r²SCAN predicts that Mo1 Ta1 V2 (space group P4/mmm) has a d_NN(V–Mo) of 2.65 Å and a d_NN(Ta–V) of 2.74 Å.
r²SCAN predicts that Au1 La2 O4 (space group Cmce) has an elastic tensor component C44 of 16.5 GPa, an elastic tensor component C55 of 15.2 GPa and an elastic tensor component C66 of 7.2 GPa.
r2SCAN+rVV10 gives Au3 Sb1 Te1 (space group R3m) a per-atom electron population of the occupied Te(5s) states of 1.8, an E_F-referenced center of mass of the occupied Te 5s partial DOS of -12.03 eV, a per-atom electron population of the occupied Te(5p) states of 4.3 and an E_F-referenced center of mass of the occupied Te 5p partial DOS of -3.49 eV.
r²SCAN gives Ag2 Ba1 Zn1 (space group R-3m) a bandwidth of hyperbolic dispersion of 0.00 eV and a mean imaginary part of the interband dielectric function from 800 to 2500 nm of 31.
HSE gives Cr1 Mn2 O24 P6 Ti3 (space group R3) a calculated band-gap energy of 1.60 eV.
r²SCAN predicts that ScSn2 (space group I41/amd) has a N(E_F) including spin-orbit coupling of 0.48 per eV per atom.
r²SCAN gives Al1 Ru2 Si1 (space group P4/mmm) a ħω_p of 6.65 eV, a √⟨v_F²⟩ of 7.27 ×10⁵ m/s, a ρ_0 × λ of 9.60 ×10⁻¹⁶ Ω m², a smallest principal plasma frequency of 6.36 eV, a maximum plasma frequency of 6.79 eV and a resistivity × MFP along the best axis of 9.25 ×10⁻¹⁶ Ω m².
r²SCAN gives Ta3 Ti1 (space group P4/mmm) a net magnetization of 0.00 Bohr magnetons per atom.